First-principles data

## AgAl5Ga2 (space group Fmmm)
PET-MAD-S 1.6 (machine-learned potential) results
remark: without LO-TO splitting
highest Γ-point phonon frequency: 318 cm^-1